First-principles data

In2AgAu5O4 (#6)
functional: PW91
remark: doubtful: it includes the strain energy of another functional's geometry
energy of mixing from InAu3O2 and InAg3O2 in the Pmma structure: -6.245 meV/atom